crystal  case  method  remark  result
the reaction CH3NH2* → CH3* + NH2* on Si-terminated MnP-type RhSi(011) (axes b < a < c)  -  rev-vdW-DF2  this method missed its lab check  ETS − EIS, with the adsorbed reactant as initial state 1.80 eV; apparent activation energy relative to the gas-phase reactant 0.35 eV
Pca2_1 ZrO₂(111) ferroelectric capacitor with V-terminated VN(111) electrodes under short-circuit boundary conditions  6 cation planes thick, rock-salt VN strained to fit the film, abrupt single-domain model, polarization counted from cubic fluorite, at the interface that the polarization points toward  r²SCAN+rVV10  not checked against measurements; the electrode is strained by up to 6.5%; an electrode reconstructed; the film became distorted at an interface  height of the first electrode layer above the film's outermost cations 2.57 Å; first-layer buckling of the electrode 0.27 Å; Bader charge per unit area of the electrode half nearer the interface 2.51 e/nm²; mean QTAIM charge of the outermost O atoms in the film -1.38 e; maximum vertical offset Δz of the film's O from its outermost cations (positive toward the electrode) 1.19 Å
pristine tungsten (110) substrate  C atom (in C8H22MoN4; bonded to 3 H and N; one of 5 alike) of reacted Mo(NMe2)4 (split into C8H22MoN4 (on W) and 2 × H (on W)), θ = 0.88 nm⁻²  r²SCAN on r²SCAN+rVV10 geometries  other products may be lower  ground-state q_Bader(C) 0.29 e; atoms-in-molecules (AIM) charge on C with the core vacancy present and its charge counted -0.80 e; Bader electrons gained by the adsorbate upon core-hole creation (overestimates the charge transfer) 0.66; highest minus lowest initial-state C 1s core-level shift (CLS) among like atoms 0.54 eV
non-crystalline Si₃N₄ with 4.3 surface NH₂ and 4.3 surface NH per square nanometer  reaction [C4H7O2]* + Hf(NMe2)4 → NMe2* + [C4H7O2]Hf(NMe2)3 (Hf(NMe2)4 = tetrakis(dimethylamido)hafnium) at a full inhibitor layer of butanoic acid (bound by nPrCOOH + NH2* → C4H7O2* + NH3; 4.3 per nm²), less one molecule per cell,, simulation cell cross-section 1.16 nm²  ωB97M-V//r²SCAN+rVV10  not checked against measurements; its edge-sharing tetrahedra may be unusually reactive; one patch of a glass that a learned potential made; the slab has a lower form  energy change of reaction from isolated reactants to adsorbed products -1.49 eV; ΔE, separated reactants → separated products -0.35 eV